Computed values

1. ferroelectric Pca2_1 Hf0.5Zr0.5O2(111) film sandwiched between Ru(0001) electrodes under short-circuit conditions, 6 cation planes thick, ordered alloy, hcp Ru strained to fit the film, abrupt single-domain model, polarization counted from cubic fluorite, with Nb in place of all the outermost cations and 1/2 O added for each outermost cation at its top interface, polarized away from the top interface: TASK on r2SCAN+rVV10 geometries (remark: not checked against measurements) Δ(E_CBM − E_F) at the top interface relative to the stoichiometric termination -0.55 eV
2. Zn + Ir system (two neutral atoms in free space), lowest-lying state found, unrestricted orbitals: scalar-relativistic PBE0 (remark: unlike r2SCAN's) N_α − N_β at R = 2 Å 1
3. HfO2 (Pca21), fluorine-hydrogen pair (F_O–H_i), lowest-energy structure taken separately for each charge: r²SCAN (remark: not checked against measurements) (0/−2) level relative to the valence band maximum 4.53 eV, shift per unit pressure of the (0/-2) defect level measured from the valence band edge, E_T − E_V 14 meV/GPa, rate of change with pressure of E_C − E_T for the (0/-2) level -3 meV/GPa
4. bare Cu(111) versus amorphous HfO2 with 6.7 OH per nm², initial uptake of HfCl4 after the inhibitor (dimethylamino)trimethylsilane (100 Pa; a full layer wherever it stays), precursor at 10 Pa: transition-state theory on optB88-vdW//r2SCAN+rVV10 (no better than guessing on published processes) (remark: r2SCAN+rVV10 missed its lab check on sticking probabilities; first steps on ideal surfaces, not a film's selectivity; one patch of a glass that a learned potential made; the limits are for a further step that takes 1 s or no time; this approach missed its lab check on selectivity; uptake on HfO2 may be too high) log10 uptake-rate ratio, Cu(111) over HfO2, at 150 °C (lower bound) -8.1, log10 uptake-rate ratio, Cu(111) over HfO2, at 250 °C (lower bound) -9.6, upper bound on log10 of the uptake-rate ratio, Cu(111) to HfO2, at 150 °C 2.8, upper bound on log10 of the uptake-rate ratio, Cu(111) to HfO2, at 250 °C 3.4
5. Zr on Mo's site in free-standing monolayer 2H-MoS2: HSE06 (remark: such sites, shapes and spins missed their lab check) d(Zr–S) to the nearest neighbour at q = +1 2.51 angstrom, Bader charge of the Zr atom in charge state +1 1.97 e, d(Zr–S) to the nearest neighbour at q = 0 2.50 angstrom, Bader charge of the Zr atom in charge state 0 1.94 e, net magnetic moment from spin at q = -1 1 μB, d(Zr–S) to the nearest neighbour at q = -1 2.49 angstrom
6. gallium-doped wurtzite Al0.67Sc0.33N (25% of cation sites), zero stress, single Al20Sc16Ga12N48 SQS, lowest-energy unconstrained switching path found, 48 f.u. reversed: LDA (remark: not checked against measurements) barrier height for polarization switching 67.8 meV per formula unit
7. Ni (Fm-3m), 1/2⟨110⟩ 60-degree dislocation, 1/2⟨110⟩(111) slip system, dislocation line along ⟨110⟩, dipole array with a core–core distance of 21 Å: RPBE (remark: not checked against measurements; includes a splitting whose width the cell sets) E_core (r_c = b) 0.140 eV/Å
8. Hacac on Mo(110), Hacac: acetylacetone (enol): rev-vdW-DF2 (remark: this method missed its lab check on binding energies) free energy of adsorption with harmonic vibrational contributions at 200 °C and 10 Pa -1.08 eV, free energy of adsorption with harmonic vibrational contributions at 300 °C and 10 Pa -0.76 eV, free energy of adsorption with harmonic vibrational contributions at 400 °C and 10 Pa -0.44 eV
9. amorphous Al2O3 with 7.2 OH per nm², CF3COOH adsorbed, 1.11 nm² cell: r2SCAN+rVV10 (remark: not checked against measurements; one patch of a glass that a learned potential made; the slab has a lower form) adsorption energy for molecular (undissociated) adsorption, negative if favourable -1.40 eV
10. gas-phase reaction Ru(CO)4(SMe2) → Ru(CO)3(SMe2) + CO: ωB97M(2)//PBE0-D3(BJ) (remark: this method missed its lab check) bond dissociation enthalpy (BDE) at 298 K 122.0 kJ mol⁻¹
11. gas-phase dissociative ionization e⁻ + NEt3 → CH3CH2N(CH2CH2)CH2CH3 + H⁺ + 2 e⁻, parent molecule: triethylamine: PBE0-D3(BJ)//ωB97X-D3(BJ) thermochemical threshold at 0 K 17.75 eV
12. amorphous phase of InGaZnO4 (270 K/ps quench), nearest metal to an H on metal at an O vacancy holding two H (charge +2): HSE06 ΔSCF on r2SCAN geometries (remark: not checked against measurements; a learned potential made the glass; some sites include a lasting rearrangement of the glass) 1σ scatter in ΔE_B(Ga 2p) over 5 sites where the atom is Ga 0.18 eV